Simulation summary

Calculations on Ni_Cu at the (111) intrinsic stacking fault in cubic Cu in #225 with r²SCAN (remark: this method missed its lab check) yield a Δγ per 1% of sites (dilute random solution estimate) of 1.2 mJ/m².
With HSE06 + Boltzmann transport with a constant relaxation time, we obtain for hexagonal Au2InGa2 in #194 (r2SCAN structure) (remark: the same calculation in r2SCAN missed its lab check on Hall coefficients for a constant mean free path) an ordinary Hall coefficient for B ∥ a and ωcτ ≪ 1 at 295 K (RH < 0 for electrons) of 0.058 ×10⁻¹⁰ m³/C, a low-field ordinary Hall coefficient RH at 295 K for B ∥ c of 1.58 ×10⁻¹⁰ m³/C and a directionally averaged low-field Hall coefficient R0 at T = 295 K of 0.566 ×10⁻¹⁰ m³/C.
With ωB97M-V/SMD//B3LYP-D4, we obtain for the aqueous cleavage of the Si-N bond of Si(NH2)2(OH)-NHSiH3 (a cluster model of silicon nitride) by HF with acetic acid (3 further explicit waters, etchant at 1 mol/L, its parts already together, associative path) (remark: this method missed its lab check; probably overstates the barrier, as another protonated group would leave first; a lower path may exist; ωB97M-V's Si-N barriers are far below those from measured etch rates) a largest free energy barrier at 25 °C measured from the reactants or any preceding on- or off-pathway minimum of 70.3 kJ mol⁻¹ and a decadic logarithm of the Eyring–Polanyi rate per bond in s⁻¹ at 25 °C with the pre-formed etchant complex at 1 mol dm⁻³ of 0.5.
With dielectric-dependent range-separated hybrid r2SCAN, we obtain for substitutional defect Sb_Mo in an unsupported 2H-MoTe2 sheet one monolayer thick (remark: such values missed their lab check) an E(2+/+) - E_VBM of -0.13 eV, an E_CBM - E(2+/+) of 2.03 eV, an ε(+2/+1) − E_vac of -5.53 eV, an E(+/0) - E_VBM of 0.40 eV, a donor ionization energy (+/0) of 1.50 eV and an ε(+1/0) − E_vac of -5.00 eV.
Calculations on a T-phase (P42/nmc) HfO2 (001) film with 2 layers of metal ions and vacuum on both sides (indexed on a 3.6 × 3.6 × 5.2 Å cell, with 2 × (O replaced by 2 F) on each face per 25 Å² cell) with r2SCAN+rVV10 (remark: not checked against measurements; the film left that phase as it relaxed, and what it became depends on the search) yield a layer-averaged bond length for cation layer 1 (layer 1 outermost, both faces averaged) of 2.086 Å.
With r2SCAN + T-matrix and Boltzmann transport, we obtain for a Ge atom occupying an Al lattice site (GeAl) in cubic AlSb (charge +1, no free-carrier scattering, 1e20 defects/cm³) (remark: this method missed its lab check on dopants that give free carriers; the defect's scattering is probably a little low) a LTC at 300 K with the defect modelled solely by changes in interatomic force constants of 50.6 W/(m·K).
Calculations on Si on Zn's site in wurtzite ZnO in P63mc (charge +2, no free-carrier scattering, 1e20 defects/cm³) with PBEsol (partly with r2SCAN force constants) + T-matrix and Boltzmann transport (remark: the same calculation in r2SCAN missed its lab check on dopants that give free carriers; the defect's scattering is probably a little low) yield a lattice thermal conductivity perpendicular to the c axis at 300 K of 32.7 W/(m·K) and a c-axis lattice thermal conductivity κL at 300 K of 35.1 W/(m·K).
Calculations on dissociative ionization of gaseous POI into PI + O⁺ + 2 e⁻ by electron impact with B2GP-PLYP-D3(BJ)//ωB97X-D3(BJ) (remark: not checked against measurements) yield a thermodynamic threshold (T = 0 K) of 19.85 eV.
Calculations on an O atom (bonded to 4 In; 3.14 Å from the defect) at an O vacancy holding two H (charge +2; as one H on metal and a hydroxyl; the missing O was bonded to 4 In; nearest metals In at 2.1 Å, In at 2.2 Å, In at 2.3 Å, In at 2.3 Å and In at 3.4 Å) in amorphous In-Ga-Zn oxide (In:Ga:Zn = 10:1:1) with r²SCAN (remark: not checked against measurements; a learned potential made the glass; without the cell's charged background, about 0.2 eV higher per unit of positive charge; with the core hole its sign may differ) yield an initial-state ΔBE(O 1s) vs. the O mean in the defect-free film of 0.12 eV and an initial-state chemical shift of the O 1s XPS binding energy from the same atom's defect-free value of 0.09 eV.
With rev-vdW-DF2, we obtain for CCHCCHC* on Ru(10-11) (remark: this method missed its lab check) a formation energy (reference species: CH4(g), H2(g)) of 4.54 eV.
With r2SCAN + one-dimensional multiphonon theory with HSE06 coupling, we obtain for a Be atom occupying a Ga lattice site (BeGa) in alpha-GaN (net spin 1 μB at charge 0 and 0 μB at charge -1) (remark: one charge would lose its carrier to a band; this level is far from its measurements; such values missed their lab check badly, and real capture can be far faster) an electron capture cross section by direct multiphonon emission at 300 K for the defect in charge state 0 of 7.5e-24 cm².
With HISS, we obtain for F at an interstitial site in amorphous In-Ga oxide (In:Ga = 1:2 at. ratio) (at a site where it rests at charge -1 as a fluoride ion, with F bonded to In at 2.11 Å, Ga at 2.12 Å, In at 2.46 Å, Fermi level at the conduction band minimum, against ½F2) (remark: a learned potential made the glass; not checked against measurements; one site in one model) an energy required to form the defect in charge state -1 of -3.88 eV.
With transition-state theory on r2SCAN+rVV10, we obtain for one NH3 molecule in amorphous SiO2 with one OH group per six Si atoms (Si36O75H6 model) (at one cell's bottleneck, in a ring of 10 Si and 10 O atoms, centred 2.37 Å from the nearest atom of the undisturbed glass, closest contact H to O 1.88 Å) (remark: not checked against measurements; the glass is a bond-switching model; a lower path may be missing; uncertain by an order of magnitude or more; a real film may be far more permeable) a base-10 logarithm of the gas permeability of that cell in mol/(m·s·Pa) at 200 °C in the dilute limit of -18.4 and a base-10 logarithm of the gas permeability of that cell in mol/(m·s·Pa) at 400 °C in the dilute limit of -17.5.
Calculations on the gas-phase reaction MoF(OH)4 → MoF(OH)3 + OH with ωB97M(2)//PBE0-D3(BJ) (remark: not checked against measurements) yield a bond dissociation enthalpy, ΔH_298 of 348.8 kJ mol⁻¹.
Calculations on S on As's site in CuAu-I ordered InGaAs2 in P-4m2 (In and Ga in alternate (001) planes (the real alloy is mostly random), charge +1, atom: Ga with 3 As at 2.46 Å and 1 S at 2.52 Å, 2.5 Å from the defect) with r2SCAN ΔSCF (remark: such values missed their lab check, which had only other elements; one k-point can split like atoms by about 0.3 eV) yield a Ga 2p core-level shift relative to the perfect crystal of 0.56 eV, an initial-state contribution to the Ga 2p core-level shift relative to the perfect crystal of 0.50 eV and a ΔEB(Ga 2p) due to final-state effects (vs. the pristine host) of 0.06 eV.
Calculations on the band of the antisymmetric Ge-H stretch of GeH3 bonded to Ge (4 modes per cell) at the reacting site after the step Ge2H6(g) → GeH3* + GeH3* (at the two atoms of one dimer (bare Ge and bare Ge)) on Si(001)-(2×1) slab with the remaining surface sites passivated by hydrogen (2.4 nm² cell) with GGA-PBEsol (remark: the product may have lower forms) yield an intensity-weighted mean harmonic frequency of 2087 cm⁻¹.
With HSE06 on r2SCAN geometries, we obtain for an O atom (bonded to 2 In and 2 Zn at 2.01 to 2.19 Å) in low-density non-crystalline InGaZnO4 (mass density 5.24 g/cm³) (defect-free, quenched sample 6) (remark: such values missed their lab check; a learned potential made the glass; the sign means little, as η is near 1) a NQCC C_Q for ¹⁷O of -1.91 MHz.
With r2SCAN on HSE06 geometries, we obtain for a B atom occupying a Si lattice site (BSi) in 4H-SiC (4H polytype, charge 0, spin 1/2, on the hexagonal site of Si, about Cs symmetry, nucleus: C with 1 B at 1.66 Å and 3 Si at 1.90 to 1.92 Å, 3.14 Å from the atom with the most spin) (remark: in a test radical the isotropic part was over 25% off the all-electron value) an isotropic ¹³C hyperfine coupling constant of 10.4 MHz and a ¹³C anisotropic hyperfine parameter b (A∥ = a + 2b) of 4.03 MHz.
With rev-vdW-DF2, we obtain for a bilayer of WSSe (Se-W-S from the bottom) on MoSe2 in AbA AcA stacking (sites lettered from the bottom, anions in capitals, strained to a common lattice) (remark: not checked against measurements; sensitive to the choice of valence shells) a total energy minus that of the AbA BaB stacking sequence of 73.25 meV per unit cell and a d_int (distance between the layers' facing atomic planes) of 3.763 Å.
With r2SCAN + Boltzmann transport with a constant relaxation time, we obtain for hexagonal HfRuP in #189 (r2SCAN structure) (remark: this method missed its lab check on Hall coefficients for a constant mean free path; a component's sign depends on the scattering that is assumed; so anisotropic that a polycrystal's value can lie far from the mean) an ordinary Hall coefficient for B ∥ a and ωcτ ≪ 1 at 295 K (RH < 0 for electrons) of -0.206 ×10⁻¹⁰ m³/C, a low-field ordinary Hall coefficient RH at 295 K for B ∥ c of 18.1 ×10⁻¹⁰ m³/C and a directionally averaged low-field Hall coefficient R0 at T = 295 K of 5.88 ×10⁻¹⁰ m³/C.
Calculations on a near-interface C dangling bond backed by three Si, Al2O3 on 4H-SiC(0001) (0.9 Å into the 4H-SiC from interface 2, the C face, (000-1), of 4H-SiC against Al2O3, total charge 0, reaction: C• + H2 → C-H + H) with r2SCAN+rVV10 (remark: one path at one site in one model; the released atom ends up bonded, not free; the start is hardly a minimum; the products have a lower arrangement; the same calculation in HSE06 missed its lab check) yield an energy of the final state relative to the initial state of -0.27 eV.
Calculations on the 180° domain wall on the (100) plane in tetragonal BaTiO3 (at -0.5% biaxial strain across the polar axis) with r2SCAN+rVV10 (remark: not checked against measurements) yield a theoretical VBM–CBM gap (of a single domain, on the supercell's k-mesh) of 2.28 eV, a theoretical VBM–CBM gap (with the walls, on the supercell's k-mesh) of 2.27 eV, a valence-band edge shift with respect to the single domain of 0.00 eV and a CBM relative to the single-domain CBM of -0.01 eV.
With CCSD(T)-corrected RPA+rSE//r2SCAN+rVV10, we obtain for ZrCl4 adsorbed on α-cristobalite SiO2(101) with 2.4 OSiMe3 and 2.4 OH per nm² (coverage 0.61 per nm², intact) (remark: not checked against measurements; distant slab atoms move, so it may depend on the cell's size; one of several forms of this termination) a binding energy to the surface (negative if bound) of -0.96 eV.
Calculations on adsorbed Al(CH2CHCH2)Cl on Al/Co-terminated CoAl(110) with rev-vdW-DF2 yield a closest Al(ads)–Co(surf) contact of 2.25 Å, a shortest Al_ads–Al_surf distance of 2.79 Å, a closest C(ads)–Co(surf) contact of 2.05 Å, a max. C-C bond length (adsorbate) of 1.49 Å, a d(Al–C) in the adsorbate of 2.40 Å and a d(Al–Cl) in the adsorbate of 2.12 Å.
With PBE0-D3(BJ)//ωB97X-D3(BJ), we obtain for the homogeneous gas reaction in which HfI4 and Al(CH3)3 swap ligands to yield Hf(CH3)I3 and Al(CH3)2I (remark: not checked against measurements; a lower saddle may exist; one step's saddle wasn't found in DFT) a TS enthalpy at 298 K relative to separated reactants (singlet pathway, step 2 of 2) of 0.4 kJ mol⁻¹.
Calculations on an extra Li atom in hydrogenated amorphous carbon (a-C:H) with 36% H (mean over cells' lowest sites) with HSE06 on r2SCAN geometries (remark: not checked against measurements; the glass is a bond-switching model; charge or spin leaves the guest in some cells) yield an E(+/0) - E_VBM of 1.61 eV.
Calculations on the gas-phase reaction Al(MeCp)3 → Al(MeCp)2 + MeCp with a collision-limit estimate on ωB97M-V//PBE0-D3(BJ) (remark: not checked against measurements) yield a log10 k∞ (s⁻¹), upper bound, 200 °C of -8.7, a log10 k∞ (s⁻¹), upper bound, 300 °C of -3.5 and a log10 k∞ (s⁻¹), upper bound, 400 °C of 0.1.
With PBE0-D3(BJ)//ωB97X-D3(BJ), we obtain for dissociative ionization of gaseous C2F5I into CF3CFI + F⁺ + 2 e⁻ by electron impact (parent molecule: pentafluoroiodoethane) a thermodynamic threshold (T = 0 K) of 22.13 eV.
Calculations on bond cleavage in CH3NH2* yielding CH3NH* and H* on the Mo/N-terminated (001) facet of β-phase Mo2N with harmonic transition-state theory on rev-vdW-DF2 (remark: this method missed its lab check on barriers) yield a log10(kf/s⁻¹) at 200 °C of 4.2, a log10(kf/s⁻¹) at 300 °C of 5.8, a log10(kf/s⁻¹) at 400 °C of 6.8, a log10 kb (s⁻¹ per site, unit coverages) at 300 °C of 2.4 and a reactive sticking coefficient at 300 °C (log10) of 0.0.
Calculations on an In atom (bonded to 6 O at 2.10 to 2.39 Å) in amorphous In-Ga-Zn oxide (In:Ga:Zn = 3:1:2) (defect-free, quenched sample 6) with r2SCAN with semicore states (remark: such values missed their lab check, which had only other elements; a learned potential made the glass) yield a nuclear quadrupole interaction constant C_Q(¹¹⁵In) of 226 MHz.
Calculations on Si on Al's site next to interstitial H in alpha-Al2O3 in R-3c (charge -1, spin 1/2, about C3 symmetry, nucleus: Al with 6 O at 1.84 to 1.98 Å, 3.2 Å from the atom with the most spin, mean of 3 alike) with DD-PBE0 on HSE06 geometries (remark: the sign means little, as η is near 1) yield a ²⁷Al quadrupolar coupling constant of 2.01 MHz.
With PBE0-D3(BJ)/SMD//B3LYP-D4 with no outer waters, we obtain for the reaction of [Co(H2O)6]²⁺ with C3H6NO2⁻ in water to give [Co(C3H6NO2)(H2O)4]⁺ and 2 H2O (ligand, in any protonation state: L-alaninate) (remark: the same calculation in ωB97M-V/SMD missed its lab check; the method's mean absolute error on like measurements is 8.8 log units) a log₁₀ K_bind (25 °C) of 14.3.